Crystal	Space group	System	Functional	Remark	E_form [eV per atom]
trigonal Nb-Ir-Cu-Al compound NbIrCuAl5	P3m1	-	HSE	doubtful: it includes the strain energy of another functional's geometry	-0.4
orthorhombic Cu2CaSiSe3Te	Amm2	Cm ordering, 41% unlike pairs	rMS-RPBEl	doubtful: it includes the strain energy of another functional's geometry	-0.5